We ran PBEsol on the band of the Si-O stretch of O bonded to Si and Y (the lower in wavenumber of 2 such; one mode per cell) at the reacting site before the step Y-O-H* + HfCl4 → Y-O-HfCl3* + HCl (earlier: YCp3 binds at O-H and loses Cp as CpH, then H2O replaces the grafted group's Cp with OH, releasing CpH (twice)) on α-cristobalite SiO2(101) with 4.9 single silanols per nm² (1.6 nm² cell) (remark: one OH had gained or lost an atom beforehand, which the equation doesn't show) and found that its average length of the stretching bonds is 1.598 Å.
When the band of the symmetric N-H stretch of weakly hydrogen-bonded NH2 bonded to two Mo (one mode per cell) at the reacting site after the step NH3 → NH2* + H* (NH3 dissociates at a bond to H) on O-covered Mo(110) (2×1, 0.5 ML, threefold hollows) (1.1 nm² cell) is calculated with rev-vdW-DF2 (remark: the product may have lower forms), the average length of the stretching bonds is 1.030 Å.
We ran rev-vdW-DF2 on the band of the Mo-S stretch of S bonded to Ge and Mo (one mode per cell) at the reacting site after the step S-H* + MoO2Cl2 → S-MoO2Cl* + HCl on Ge(100)-(2×1), with one SH and one H on each dimer, and every SH on the same side of the row (1.3 nm² cell) (remark: the product may have lower forms) and found that its average length of the stretching bonds is 2.268 Å.
We ran rev-vdW-DF2 on the band of the N-C stretch of CH2 bonded to C and N (the 4th highest in wavenumber of 4 such; one mode per cell) at the reacting site after the step Hf(NEtMe)4 → Hf(NEtMe)3* + NEtMe* on bare β-Si3N4(0001) (1.5 nm² cell) (remark: the product may have lower forms) and found that its average length of the stretching bonds is 1.513 Å.
We ran rev-vdW-DF2 on the band of the antisymmetric Hf-N stretch of N bonded to two C and Hf (mixed with the rock of CH3 bonded to C; skeletal bend at N bonded to two C and Hf; one mode per cell) at the reacting site after the step Si-H* + Hf(NEt2)4 → Si-Hf(NEt2)3* + HNEt2 on Si(100)-(2×1), with one H on each dimer atom (1.2 nm² cell) (remark: the product may have lower forms) and found that its average length of the stretching bonds is 2.024 Å.
We ran rev-vdW-DF2 on the band of the Si-N stretch of N bonded to two C and Si (mixed with the symmetric N-C stretch of CH3 bonded to N; one mode per cell) at the reacting site before the step O-H* + O-SiMe2(NMe2)* → (O)2SiMe2* + HNMe2 (earlier: SiMe2(NMe2)2 binds at O-H and loses NMe2 as HNMe2) on amorphous InGaZnO4 surface model (OH coverage = 6.9 nm⁻²) (1.2 nm² cell) (remark: one small patch, and a learned potential made the glass) and found that its average length of the stretching bonds is 1.800 Å.
We ran r2SCAN+rVV10 on the band of the Hf-O stretch of O bonded to two Ga and Hf (mixed with the Ga-O stretch of O bonded to two Ga and Hf; skeletal bend at Ga bonded to five O; one mode per cell) at the reacting site after the step HfCl4 → HfCl3* + Cl* on clean β-Ga2O3(010) surface (1.4 nm² cell) (remark: other bonds also changed, which the equation doesn't show; the product may have lower forms) and found that its average length of the stretching bonds is 2.016 Å, its Cartesian spring constant between the bonded atoms along the internuclear axis is 12.7 eV/Å² and its proportion of the band due to the named motion is 45 %.
When the band of the Al-O stretch of OH bonded to two Al (mixed with the bend of OH bonded to two Al; the lower in wavenumber of 2 such; one mode per cell) at the reacting site after the step O-H* + Hf(MeCp)2Me(OMe) → O-Hf(MeCp)2(OMe)* + CH4 on hydroxyl-terminated α-Al2O3(0001) (15.3 μ-OH/nm²) (1.4 nm² cell) is calculated with PBEsol (remark: the product may have lower forms), the average length of the stretching bonds is 1.836 Å.
When the band of the O-C stretch of CH3 bonded to O (one mode per cell) at the reacting site before the step OMe* → H2C=O* + H* (earlier: OMe is adsorbed alone) on clean Ru(0001) (1.0 nm² cell) is calculated with r2SCAN+rVV10, the average length of the stretching bonds is 1.432 Å and the Cartesian spring constant between the bonded atoms along the internuclear axis is 17.1 eV/Å².
When the band of the symmetric C-H stretch of CH3 bonded to C (2 modes per cell) at the reacting site after the step ZnEt* → Zn* + Et* (earlier: ZnEt2 dissociates at its bond to Et) on clean Ir(111) (1.0 nm² cell) is calculated with rev-vdW-DF2 (remark: the product may have lower forms), the average length of the stretching bonds is 1.107 Å.
When the band of the antisymmetric C-H stretch of CH2 bonded to C and N (one mode per cell) at the reacting site after the step Si-H* + Hf(NEtMe)4 → Si-Hf(NEtMe)3* + HNEtMe on Si0.5Ge0.5(100)-(2×1):H (one H bonded to each dimer atom) (1.2 nm² cell) is calculated with r2SCAN+rVV10 (remark: one random arrangement of the alloy; the product may have lower forms), the average length of the stretching bonds is 1.105 Å and the Cartesian spring constant between the bonded atoms along the internuclear axis is 26.5 eV/Å².
We ran rev-vdW-DF2 on the band of the Mo-O stretch of O bonded to Hf and Mo (one mode per cell) at the reacting site after the step O-H* + O-MoO2Cl* → (O)2MoO2* + HCl (earlier: MoO2Cl2 binds at O-H and loses Cl as HCl) on hydroxylated m-HfO2(001) (7.6 μ-OH per nm²) (1.1 nm² cell) (remark: the product may have lower forms) and found that its average length of the stretching bonds is 1.799 Å.
We ran rev-vdW-DF2 on the band of the antisymmetric B-F stretch of F bonded to B (one mode per cell) at the reacting site before the step F* + BF2* → BF3 (earlier: BF3 dissociates at its bond to F) on bare Rh(111) (1.0 nm² cell) and found that its average length of the stretching bonds is 1.353 Å.